{"formula": "Ta₂WSi₃C₆", "sg": "P3m1", "xc": "PBE", "density of states within about 0.4 eV of the Fermi energy [states/eV per atom]": 0.349}
{"formula": "NbMoN2", "sg": "P-6", "xc": "rSCAN", "density of states within about 0.4 eV of the Fermi energy [states/eV per atom]": 0.453}
{"formula": "MnFePtNi9", "sg": "Amm2", "case": "+2.4% biaxial strain in the (001) plane, other dimensions held", "xc": "PBEsol", "density of states within about 0.4 eV of the Fermi energy [states/eV per atom]": 1.179, "spin polarization near the Fermi level [%]": -41.48, "maximum site-projected spin moment [μ_B]": 3.355, "elastic strain energy [meV atom⁻¹]": 18.07, "mean biaxial stress (tension positive) [GPa]": 10.51}
{"formula": "GeTe (germanium telluride)", "sg": "F-43m", "xc": "rVV10", "density of states within about 0.4 eV of the Fermi energy [states/eV per atom]": 0.291, "energy difference ΔE vs. the rock salt (B1) structure [meV atom⁻¹]": 254.2}
{"formula": "ordered TiS₀.₂₅Se₀.₂₅Te₁.₅", "sg": "Pm", "xc": "PBE", "density of states within about 0.4 eV of the Fermi energy [states/eV per atom]": 0.621}
{"formula": "ordered Nb₀.₇₅Ta₀.₂₅O₂", "sg": "C222", "case": "-1% (100) biaxial strain", "xc": "PBEsol", "remark": "doubtful", "density of states within about 0.4 eV of the Fermi energy [states/eV per atom]": 0.206}
{"formula": "NbMoCu₃Al₃", "sg": "Pm", "xc": "PBE", "density of states within about 0.4 eV of the Fermi energy [states/eV per atom]": 0.555}
{"formula": "W₃TaSe₅Te₃", "sg": "Pm", "xc": "PBE+D3(BJ)", "remark": "doubtful", "density of states within about 0.4 eV of the Fermi energy [states/eV per atom]": 0.302}
{"formula": "Cs₃PtO₂", "sg": "P4₂/mnm", "xc": "PBE", "remark": "doubtful", "density of states within about 0.4 eV of the Fermi energy [states/eV per atom]": 0.739}
{"formula": "cubic dititanium carbide", "case": "-0.5% (001) biaxial strain", "xc": "LDA", "density of states within about 0.4 eV of the Fermi energy [states/eV per atom]": 0.529}
{"formula": "RuCo2PdSi8", "sg": "Pmmm", "xc": "optB88-vdW", "density of states within about 0.4 eV of the Fermi energy [states/eV per atom]": 0.324}
{"formula": "Ni₈In₃Bi", "sg": "P-6m2", "case": "6 GPa", "xc": "RPBE", "density of states within about 0.4 eV of the Fermi energy [states/eV per atom]": 0.701}
{"formula": "Mn₂IrPd", "sg": "C2/m", "xc": "PBE", "density of states within about 0.4 eV of the Fermi energy [states/eV per atom]": 0.969, "maximum site-projected spin moment [μ_B]": 3.076}
{"formula": "ordered NiAs₀.₅Sb₀.₅", "sg": "Cm", "xc": "LDA", "density of states within about 0.4 eV of the Fermi energy [states/eV per atom]": 0.505}
{"formula": "MoZr5N6", "sg": "P-6m2", "case": "on the lattice of HfZr5N6", "xc": "optB88-vdW", "density of states within about 0.4 eV of the Fermi energy [states/eV per atom]": 0.436}
{"formula": "InB₅N₃P₃", "sg": "P3m1", "xc": "r2SCAN+rVV10", "density of states within about 0.4 eV of the Fermi energy [states/eV per atom]": 0.212}
{"formula": "Ta₅TiC₃N₃", "sg": "Imm2", "xc": "PBEsol", "density of states within about 0.4 eV of the Fermi energy [states/eV per atom]": 0.442}
{"formula": "Th₂MnN₃", "sg": "C2/m", "xc": "TPSS", "density of states within about 0.4 eV of the Fermi energy [states/eV per atom]": 0.417, "maximum site-projected spin moment [μ_B]": 2.317}
{"formula": "ZrHfSi4", "sg": "C2/m", "xc": "LAK", "density of states within about 0.4 eV of the Fermi energy [states/eV per atom]": 0.264}
{"formula": "ordered LiTa₀.₅Nb₀.₅PI", "sg": "P-6m2", "xc": "PW91", "density of states within about 0.4 eV of the Fermi energy [states/eV per atom]": 0.623}
{"formula": "TaAsBr", "sg": "P-3m1", "xc": "PBE+D3(BJ)", "density of states within about 0.4 eV of the Fermi energy [states/eV per atom]": 0.462}
{"formula": "B₆N₅As", "sg": "Cm", "xc": "r2SCAN+D3(BJ)", "density of states within about 0.4 eV of the Fermi energy [states/eV per atom]": 0.108}
{"formula": "Co3PtSi8", "sg": "Cmmm", "case": "at 4 GPa", "xc": "PW91", "density of states within about 0.4 eV of the Fermi energy [states/eV per atom]": 0.283}
{"formula": "Cu₅FeSe₆", "sg": "P3m1", "xc": "PBEsol", "density of states within about 0.4 eV of the Fermi energy [states/eV per atom]": 0.604, "spin polarization near the Fermi level [%]": -23.82, "maximum site-projected spin moment [μ_B]": 1.603}